DFT results

With r²SCAN+U, with Ce³⁺ and U = 5 eV, we obtain for CePd2Ga3 (P6/mmm, hexagonal) (U: 5, valence: 3) a position of the highest filled 4f level by r2SCAN+U of -2.9 eV and a position of the lowest empty 4f level by r2SCAN+U of 3.0 eV.

With r²SCAN+U, with Eu²⁺ and U = 5 eV, we obtain for Li2EuS2 (P-3m1) (U: 5, valence: 2) a position of the highest filled 4f level by r2SCAN+U of 0.9 eV and a position of the lowest empty 4f level by r2SCAN+U of 11.2 eV.